DFT results

r2SCAN gives a Sn-for-Al substitution in Cs₂AgAlCl₆ in Fm3̄m (on 1 of 4 sublattice sites) a ΔE_sub of 2.67 eV.
PBE gives Ge substituting for Si in willemite-II Si3N4 in I-43d (1 in 12) (remark: doubtful: it includes the strain energy of another functional's geometry) a ΔE_sub of 2.41 eV.
PBEsol gives an In-for-Si substitution in Ge₅Si in P3m1 (on 1 of 4 sublattice sites) a ΔE_sub of 0.68 eV.
r2SCAN predicts that an As-for-Te substitution in KLiTe in P4/nmm (-1% (001) epitaxial strain, dopant fraction 1/8) (remark: doubtful: it includes the strain energy of another functional's geometry) has a ΔE_sub of 2.70 eV.
PET-OMat-S (machine-learned potential) gives In substituting for Ga in ZnAlGaSe4 in I-4 (1 in 5) a ΔE_sub of 0.18 eV.
PBEsol predicts that a C-for-N substitution (site 6 of 6) in GaAlN₂ in Pm (on 1 of 12 sublattice sites) has a ΔE_sub of 3.76 eV.
MACE-MPA-0+D3(BJ) (machine-learned potential) predicts that a Cl-for-S substitution (site 1 of 3) in Hf₂ZrS₆ in P3̄m1 (on 1 of 24 sublattice sites) has a ΔE_sub of -0.72 eV.
LDA gives a Mo-for-Hf substitution in C15 HfZn₂ in Fd3̄m (on 1 of 8 sublattice sites) (remark: doubtful: it includes the strain energy of another functional's geometry) a ΔE_sub of 0.31 eV.